DFT results

Crystal, Space group, Functional, Result
Ba2CuAu, P63/mmc, vdW-DF3-opt1, average DOS within approximately ±0.2 eV of the Fermi level 0.656 states/eV per atom
GaBNSb, P3m1, GGA-PBEsol, average DOS within approximately ±0.2 eV of the Fermi level 0.138 states/eV per atom; shear modulus (VRH average) 64.58 GPa; aggregate Young's modulus Y (VRH) 162.1 GPa; elastic constant C11 212.1 GPa; elastic constant C12 75.76 GPa; elastic constant C13 36.48 GPa
ordered RuGe₀.₅Si₀.₅, Fm3̄m, WC, average DOS within approximately ±0.2 eV of the Fermi level 0.179 states/eV per atom; Fermi velocity averaged over the Fermi surface 8.523 10⁵ m/s
HfTa₂V₃C₃, P3m1, GGA-PBEsol, average DOS within approximately ±0.2 eV of the Fermi level 0.616 states/eV per atom